Computed values

compound; space group; system; method; Seebeck coefficient with 10²⁰ electrons per cm³ at 600 K, with scattering in proportion to the density of states [μV/K]; Seebeck coefficient with 10²⁰ holes per cm³ at 600 K, with scattering in proportion to the density of states [μV/K]
Al2Y2C3; R-3m; temperature: 600, bands: hse06, doping: 20; Boltzmann transport with scattering in proportion to the density of states (r2SCAN's bands fitted to HSE06's, with spin-orbit coupling); -124; 124
ScWB4; Pbam; temperature: 600, bands: hse06, doping: 20; Boltzmann transport with scattering in proportion to the density of states (r2SCAN's bands fitted to HSE06's, with spin-orbit coupling); -229; 139
HgPbS; P21/m; temperature: 600, bands: hse06, doping: 20; Boltzmann transport with scattering in proportion to the density of states (r2SCAN's bands fitted to HSE06's, with spin-orbit coupling); -89; 144